HSE gives N on O's site with added H near the interface of amorphous HfO2 on amorphous InGaZn4O7 (6.7 Å into the amorphous InGaZn4O7 from interface 1) (remark: one site in one model; includes a wider rearrangement of the stack; an unsure charge correction; its depth differs with its charge; the passivant doesn't stay bonded at the defect; binding against interstitial H probably comes from the glass's unlike sites, not an attraction; not checked against measurements) a H binding energy relative to interstitial H 5.8 Å into a-InGaZn$_{4}$O$_{7}$, positive if bound, E$_{F}$ at midgap of a-InGaZn$_{4}$O$_{7}$ of 0.72 eV.